DFT results

- atomic H adsorbed on α-cristobalite SiO2(101) with 2.4 OSiMe3 and 2.4 OH per nm², coverage 0.61 per nm²: HSE06-D3//r2SCAN+rVV10 (remark: not checked against measurements; one of several forms of this termination; at best metastable, as a reacted form is lower in r2SCAN+rVV10) Ead (negative values indicate attraction to the surface) -0.05 eV, E_ads (vs. ½ H₂) 2.21 eV
- BH3 adsorbed on amorphous HfO2 with 6.7 OH per nm², coverage 0.84 per nm², intact: r2SCAN+rVV10 (remark: not checked against measurements; one small patch, and a learned potential made the glass; counts from the monomer, though the vapour can be largely dimers) Ead (negative values indicate attraction to the surface) -1.96 eV